Calculated properties

When an O atom (neighbours Ga at 1.89 Å (which has 3 O), Zn at 1.99 Å (4 O), Zn at 2.01 Å (4 O), Ga at 2.34 Å (5 O); 1.63 Å from the defect) at an O vacancy holding one H (charge -1; as H on metal; the missing O was bonded to 2 Ga and 2 Zn; nearest metals Zn at 2.0 Å, Ga at 2.0 Å, Zn at 2.0 Å, Ga at 2.4 Å and Zn at 3.3 Å) in amorphous-phase InGaZnO4 is calculated with HSE06 on r2SCAN geometries (remark: such values missed their lab check; a learned potential made the glass; metals trap two of the electrons, and in HSE06 such forms are almost never as stable as charge +1), the nuclear quadrupole coupling constant C_Q of ¹⁷O is 3.61 MHz and the quadrupole asymmetry parameter η is 0.47.